First-principles data

1. gas-phase dissociation dmp → (CH3)2NCH2CH2CH + H, parent molecule: 3-dimethylaminopropyl radical: PBE0-D3(BJ)//ωB97X-D3(BJ) (remark: not checked against measurements; a ground state's spin is unsure) bond dissociation energy at 0 K 4.51 eV
2. gas-phase addition of NH<sub>3</sub> to MoO<sub>2</sub>Br<sub>2</sub> to form Mo(NH<sub>2</sub>O)(OH)Br<sub>2</sub>: transition-state theory with Eckart tunneling on r2SCAN-D4//ωB97X-D3(BJ) (remark: not checked against measurements; part of the path wasn't followed, so the barrier may be higher; needs a change of spin, so may be far slower; may be far slower at low pressure) decadic logarithm of the infinite-pressure rate coefficient in cm³ s⁻¹ molecule⁻¹ for the triplet route at 100 °C -57.2, decadic logarithm of the infinite-pressure rate coefficient in cm³ s⁻¹ molecule⁻¹ for the triplet route at 200 °C -47.9, decadic logarithm of the infinite-pressure rate coefficient in cm³ s⁻¹ molecule⁻¹ for the triplet route at 300 °C -41.9, decadic logarithm of the infinite-pressure rate coefficient in cm³ s⁻¹ molecule⁻¹ for the triplet route at 400 °C -37.7